Simulation summary

Calculations on tetragonal Ba₃Lu₂O₆ in I4/mmm with an optimally tuned hybrid (PBE-based) yield a tuned share of exact exchange at short range of 25.5 % and a spread of the Wannier function that it's tuned on of 1.51 Å².
Calculations on cubic Ca₆HfO₈ in Fm3̄m with an optimally tuned hybrid (PBE-based) yield a tuned share of exact exchange at short range of 29.9 % and a spread of the Wannier function that it's tuned on of 1.13 Å².
Calculations on scheelite-type silver(I) perrhenate with an optimally tuned hybrid (PBE-based) yield a tuned share of exact exchange at short range of 41.7 % and a spread of the Wannier function that it's tuned on of 0.78 Å².
Calculations on rhombohedral ZnHfO₃ in R3̄c with an optimally tuned hybrid (PBE-based) yield a tuned share of exact exchange at short range of 26.4 % and a spread of the Wannier function that it's tuned on of 1.05 Å².
Calculations on trigonal Ge₂As₂Se₅ in P3̄m1 with an optimally tuned hybrid (PBE-based) yield a tuned share of exact exchange at short range of 17.8 % and a spread of the Wannier function that it's tuned on of 4.49 Å².
With an optimally tuned hybrid (PBE-based), we obtain for orthorhombic CsCu₅S₃ a tuned share of exact exchange at short range of 23.9 % and a spread of the Wannier function that it's tuned on of 0.59 Å².
Calculations on K2NiF4-type Ba₂ZrS₄ with an optimally tuned hybrid (PBE-based) yield a tuned share of exact exchange at short range of 29.3 % and a spread of the Wannier function that it's tuned on of 2.70 Å².
Calculations on Cu3TaTe4 in P-43m with an optimally tuned hybrid (PBE-based) yield a tuned share of exact exchange at short range of 24.9 % and a spread of the Wannier function that it's tuned on of 3.47 Å².
With an optimally tuned hybrid (PBE-based), we obtain for Sc2TeO6 in P321 a tuned share of exact exchange at short range of 26.2 % and a spread of the Wannier function that it's tuned on of 1.36 Å².
With an optimally tuned hybrid (PBE-based), we obtain for orthorhombic NaCdCl₃ in Pnma a tuned share of exact exchange at short range of 48.3 % and a spread of the Wannier function that it's tuned on of 1.37 Å².
Calculations on rhombohedral ZnIn₂SnO₆ in R3 with an optimally tuned hybrid (PBE-based) yield a tuned share of exact exchange at short range of 23.2 % and a spread of the Wannier function that it's tuned on of 1.12 Å².
With an optimally tuned hybrid (PBE-based), we obtain for gallium mononitride a tuned share of exact exchange at short range of 22.1 % and a spread of the Wannier function that it's tuned on of 1.88 Å².
Calculations on chalcopyrite silver gallium ditelluride with an optimally tuned hybrid (PBE-based) yield a tuned share of exact exchange at short range of 30.3 % and a spread of the Wannier function that it's tuned on of 3.14 Å².
With an optimally tuned hybrid (PBE-based), we obtain for AgZn2BO4 in I-42m a tuned share of exact exchange at short range of 26.0 % and a spread of the Wannier function that it's tuned on of 0.95 Å².
Calculations on monoclinic CuScSe₂ in C2/m with an optimally tuned hybrid (PBE-based) yield a tuned share of exact exchange at short range of 31.6 % and a spread of the Wannier function that it's tuned on of 2.52 Å².
With an optimally tuned hybrid (PBE-based), we obtain for tetragonal Hf₃GeO₈ in I4̄2m a tuned share of exact exchange at short range of 26.5 % and a spread of the Wannier function that it's tuned on of 1.14 Å².
Calculations on stannite-type copper zinc tin sulphide with an optimally tuned hybrid (PBE-based) yield a tuned share of exact exchange at short range of 25.7 % and a spread of the Wannier function that it's tuned on of 0.78 Å².
Calculations on tetragonal thallium gallium ditelluride in I4/mcm with an optimally tuned hybrid (PBE-based) yield a tuned share of exact exchange at short range of 25.6 % and a spread of the Wannier function that it's tuned on of 5.73 Å².
Calculations on tetragonal Cd₂PbSiP₄ in I4̄ with an optimally tuned hybrid (PBE-based) yield a tuned share of exact exchange at short range of 20.4 % and a spread of the Wannier function that it's tuned on of 4.15 Å².
With an optimally tuned hybrid (PBE-based), we obtain for monoclinic Cd₂Ge₂As₃P in C2 a tuned share of exact exchange at short range of 23.0 % and a spread of the Wannier function that it's tuned on of 3.98 Å².
With an optimally tuned hybrid (PBE-based), we obtain for α-Bi₂O₂(SeO₃) a tuned share of exact exchange at short range of 19.4 % and a spread of the Wannier function that it's tuned on of 1.43 Å².
With an optimally tuned hybrid (PBE-based), we obtain for triclinic Pb₂B₂O₅ in P1 a tuned share of exact exchange at short range of 30.6 % and a spread of the Wannier function that it's tuned on of 0.89 Å².
Calculations on AgCdGaTe3 in C2221 with an optimally tuned hybrid (PBE-based) yield a tuned share of exact exchange at short range of 30.8 % and a spread of the Wannier function that it's tuned on of 3.17 Å².
Calculations on K2NaAlAs2 in Ibam with an optimally tuned hybrid (PBE-based) yield a tuned share of exact exchange at short range of 31.5 % and a spread of the Wannier function that it's tuned on of 3.35 Å².
With an optimally tuned hybrid (PBE-based), we obtain for orthorhombic CsCuZrSe₃ in Cmcm a tuned share of exact exchange at short range of 31.6 % and a spread of the Wannier function that it's tuned on of 2.78 Å².
Calculations on Sr4Ti3O10 in I4/mmm with an optimally tuned hybrid (PBE-based) yield a tuned share of exact exchange at short range of 24.4 % and a spread of the Wannier function that it's tuned on of 1.29 Å².
Calculations on orthorhombic BaYCuS₃ in Cmcm with an optimally tuned hybrid (PBE-based) yield a tuned share of exact exchange at short range of 31.6 % and a spread of the Wannier function that it's tuned on of 2.42 Å².
Calculations on MgHgS2 in P-4m2 with an optimally tuned hybrid (PBE-based) yield a tuned share of exact exchange at short range of 28.8 % and a spread of the Wannier function that it's tuned on of 3.68 Å².
With an optimally tuned hybrid (PBE-based), we obtain for cubic lanthanum zirconium oxide in Fd3̄m a tuned share of exact exchange at short range of 24.9 % and a spread of the Wannier function that it's tuned on of 1.34 Å².
Calculations on BaSrO2 in R-3m with an optimally tuned hybrid (PBE-based) yield a tuned share of exact exchange at short range of 25.0 % and a spread of the Wannier function that it's tuned on of 1.51 Å².
Calculations on rhombohedral aluminium monoselenide in R3m with an optimally tuned hybrid (PBE-based) yield a tuned share of exact exchange at short range of 26.4 % and a spread of the Wannier function that it's tuned on of 2.43 Å².
Calculations on chalcopyrite copper aluminum selenide in I4̄2d with an optimally tuned hybrid (PBE-based) yield a tuned share of exact exchange at short range of 27.3 % and a spread of the Wannier function that it's tuned on of 3.39 Å².